Computed values

Rb3Sb2Cl9 [P321] was studied in DFT (LDA) (remark: doubtful: it includes the strain energy of another functional's geometry), where its E_form equals -1.54 eV atom⁻¹.

ordered Hf0.4Ti0.6N [I4/mmm] was studied in DFT (LDA), where its E_form equals -2.43 eV atom⁻¹.

wurtzite SiGe [P63mc] was studied in DFT (r2SCAN), where its E_form equals 0.03 eV atom⁻¹.

HfVO4 [Pmn21] was studied in DFT-PBEsol, where its E_form equals -2.97 eV atom⁻¹.

ScBi2AlO6 [R3] was studied in DFT-PBEsol, where its E_form equals -2.33 eV atom⁻¹.

Within PBE+U, Sr3Ti4V2O15 [P1] is found to have an E_form of -3.27 eV atom⁻¹.

CrPdCuAs [I41/amd] was studied in DFT-PBE, where its E_form equals -0.12 eV atom⁻¹.

LiBaPrTeO6 [F-43m] was studied in DFT (r2SCAN), where its E_form equals -2.42 eV atom⁻¹.